DFT results

| compound | symmetry | case | functional | remark | result |
|---|---|---|---|---|---|
| Al6Si5 | R-3c | -2.4% biaxial strain in the (0001) plane, other dimensions held | MS-B86bl | - | strain energy E$_s$ 13.82 meV/atom; average of the two in-plane principal stresses (tension taken as positive) -4.955 GPa |
| TaP | I4$_1$md, #109 | uniaxial [001] strain of -3.6% | optB88-vdW | - | strain energy E$_s$ 15.05 meV/atom; longitudinal stress in uniaxial tension (+) or compression (−) -8.582 GPa |
| ordered Ga$_{0.5}$Al$_{0.5}$N | P4/nmm, #129 | (001) plane strained biaxially by +1.6%, remaining dimensions unchanged | DFT-r2SCAN | - | strain energy E$_s$ 8.074 meV/atom; average of the two in-plane principal stresses (tension taken as positive) 8.856 GPa |
| CsErS$_2$ | R-3m, #166 | +2.4% isotropic strain within the (0001) plane | PET-OMat-S (machine-learned potential) | - | strain energy E$_s$ 8.907 meV/atom; average of the two in-plane principal stresses (tension taken as positive) 2.001 GPa |
| BaCO$_3$ | R3m, #160 | +0.5% isotropic strain within the (0001) plane | rev-vdW-DF2 | - | strain energy E$_s$ 0.184 meV/atom; average of the two in-plane principal stresses (tension taken as positive) 0.486 GPa |
| Zn2STe | P3m1 | -1.2% biaxial strain in the (11-20) plane | DFT-PBEsol | - | strain energy E$_s$ 2.339 meV/atom; average of the two in-plane principal stresses (tension taken as positive) -1.329 GPa |
| NiAs-type BaO | P63/mmc | -1.2% uniaxial strain along [1-100] | DFT-PBEsol | - | strain energy E$_s$ 0.758 meV/atom; longitudinal stress in uniaxial tension (+) or compression (−) -0.886 GPa |
| ordered Sn$_{0.6}$Si$_{0.4}$ | Imm2, #44 | uniaxial [010] strain of -0.5% | HSE12s | - | strain energy E$_s$ 0.241 meV/atom; longitudinal stress in uniaxial tension (+) or compression (−) -0.538 GPa |
| Ga2BAs3 | I-4m2 | +3% biaxial strain in the (001) plane | DFT-r2SCAN | - | strain energy E$_s$ 16.46 meV/atom; average of the two in-plane principal stresses (tension taken as positive) 4.302 GPa |
| Cu$_2$Al$_3$ | P-3m1, #164 | uniaxial [11-20] strain of +2% | PET-MAD-S 1.6 (machine-learned potential) | - | strain energy E$_s$ 2.497 meV/atom; longitudinal stress in uniaxial tension (+) or compression (−) 2.814 GPa |
| As$_2$Se$_3$ | C2/m, #12 | uniaxial [010] strain of -1.5% | rVV10 | - | strain energy E$_s$ 1.414 meV/atom; longitudinal stress in uniaxial tension (+) or compression (−) -1.222 GPa |
| GeSiC | Imm2, #44 | uniaxial [100] strain of +3%, laterally clamped | HSE12 | - | strain energy E$_s$ 12.22 meV/atom; longitudinal stress in uniaxial tension (+) or compression (−) 8.981 GPa |
| In$_3$GaAlSb$_5$ | R3m, #160 | +4.5% [0001]/[1-100] shear strain | PET-OMAD-S (machine-learned potential) | - | strain energy E$_s$ 3.827 meV/atom; τ 0.821 GPa |
| SnO$_2$ | Pbca, #61 | +0.5% isotropic strain within the (001) plane | rigid-ion Morse (force field) | - | strain energy E$_s$ 0.585 meV/atom; average of the two in-plane principal stresses (tension taken as positive) 1.641 GPa |
| HfTiS4 | P-3m1 | +3.6% biaxial strain in the (0001) plane | rev-vdW-DF2 | - | strain energy E$_s$ 25.37 meV/atom; average of the two in-plane principal stresses (tension taken as positive) 5.204 GPa |
| Y$_2$CrN | R-3m, #166 | -1.5% isotropic strain within the (0001) plane | SevenNet-l3i5 (machine-learned potential) | - | strain energy E$_s$ 3.641 meV/atom; average of the two in-plane principal stresses (tension taken as positive) -1.990 GPa |
| YSc$_2$InN$_4$ | P4mm, #99 | +1.5% isotropic strain within the (001) plane | PET-OMAD-S+D3(BJ) (machine-learned potential) | - | strain energy E$_s$ 6.410 meV/atom; average of the two in-plane principal stresses (tension taken as positive) 5.441 GPa |
| InAl$_2$P$_3$ | Imm2, #44 | +1.2% isotropic strain within the (001) plane | GFN1-xTB (tight binding) | - | strain energy E$_s$ 1.848 meV/atom; average of the two in-plane principal stresses (tension taken as positive) 1.069 GPa |
| BaS$_2$ | Immm, #71 | +3.6% isotropic strain within the (010) plane | MACE-MPA-0+D3(BJ) (machine-learned potential) | - | strain energy E$_s$ 12.94 meV/atom; average of the two in-plane principal stresses (tension taken as positive) 1.830 GPa |
| In3Al2P2As3 | R3m | +1% biaxial strain in the (0001) plane, other dimensions held | DFT-PBEsol | - | strain energy E$_s$ 2.412 meV/atom; average of the two in-plane principal stresses (tension taken as positive) 1.520 GPa |
| Ca$_3$AlO | Pm-3m, #221 | uniaxial [110] strain of +0.5% | HSE03 | doubtful: the k-mesh, or the interpolation on it, may be too coarse | strain energy E$_s$ 0.188 meV/atom; longitudinal stress in uniaxial tension (+) or compression (−) 0.526 GPa |
| BaSrAg$_2$P$_2$ | P-3m1, #164 | (0001) plane strained biaxially by -3.6%, remaining dimensions unchanged | PBEsol+SOC | - | strain energy E$_s$ 38.08 meV/atom; average of the two in-plane principal stresses (tension taken as positive) -7.677 GPa |
| ordered W$_{0.5}$Mo$_{0.5}$S$_2$ | P-6m2, #187 | +4.5% isotropic strain within the (0001) plane | PET-OMat-S+D3(BJ) (machine-learned potential) | - | strain energy E$_s$ 56.25 meV/atom; average of the two in-plane principal stresses (tension taken as positive) 10.85 GPa |
| AlBN2 | Pmc21 | -1.2% biaxial strain in the (100) plane | optPBE-vdW | - | strain energy E$_s$ 4.962 meV/atom; average of the two in-plane principal stresses (tension taken as positive) -7.942 GPa |
| ordered Si$_{0.4375}$Ge$_{0.5625}$ | P3m1, #156 | uniaxial [0001] strain of +2.4% | PET-OMat-S (machine-learned potential) | - | strain energy E$_s$ 5.914 meV/atom; longitudinal stress in uniaxial tension (+) or compression (−) 3.537 GPa |
| W$_3$Se$_2$Te$_4$ | P-6m2, #187 | uniaxial [0001] strain of -2.4% | rVV10 | - | strain energy E$_s$ 2.604 meV/atom; longitudinal stress in uniaxial tension (+) or compression (−) -1.447 GPa |
| ZrS3 | P21/m | -2.4% biaxial strain in the (001) plane | rev-vdW-DF2 | - | strain energy E$_s$ 11.27 meV/atom; average of the two in-plane principal stresses (tension taken as positive) -3.757 GPa |
| BaAl$_2$O$_4$ | P6$_3$22, #182 | uniaxial [1-100] strain of -1.5% | rigid-ion Morse (force field) | - | strain energy E$_s$ 0.743 meV/atom; longitudinal stress in uniaxial tension (+) or compression (−) -1.099 GPa |
| Ba$_2$Lu$_2$O$_5$ | P4/mmm, #123 | (001) plane strained biaxially by +3%, remaining dimensions unchanged | DFT-r2SCAN | - | strain energy E$_s$ 26.84 meV/atom; average of the two in-plane principal stresses (tension taken as positive) 7.782 GPa |
| LuCo$_2$Ge$_2$ | I4/mmm, #139 | uniaxial [001] strain of -1.5% | MACE-MPA-0 (machine-learned potential) | - | strain energy E$_s$ 1.428 meV/atom; longitudinal stress in uniaxial tension (+) or compression (−) -1.969 GPa |
| TaNbGe | Fmmm, #69 | uniaxial [001] strain of -1% | SevenNet-0 (machine-learned potential) | - | strain energy E$_s$ 0.528 meV/atom; longitudinal stress in uniaxial tension (+) or compression (−) -1.000 GPa |
| wurtzite GaAs | - | -0.5% isotropic strain within the (11-20) plane | GFN1-xTB (tight binding) | - | strain energy E$_s$ 0.418 meV/atom; average of the two in-plane principal stresses (tension taken as positive) -0.566 GPa |